Q: What does r²SCAN give for KCdBe2F8 (C2/m)?
A: The EFG Vzz (K) is -0.68 ×10²¹ V/m², the asymmetry parameter η of the K EFG tensor is 0.07, the magnitude of e²qQ/h at the K site is 0.995 MHz, the highest NQR transition frequency for K is 0.498 MHz, the EFG Vzz (Cd) is 8.29 ×10²¹ V/m² and the asymmetry parameter η of the Cd EFG tensor is 0.14.

Q: What does r²SCAN give for Au2B2Se3S (C2)?
A: The EFG Vzz (B) is -0.133 ×10²¹ V/m², the asymmetry parameter η of the B EFG tensor is 0.80, the magnitude of e²qQ/h at the B site is 0.131 MHz, the highest NQR transition frequency for B is 0.072 MHz, the EFG Vzz (S) is -13.3 ×10²¹ V/m² and the asymmetry parameter η of the S EFG tensor is 0.36.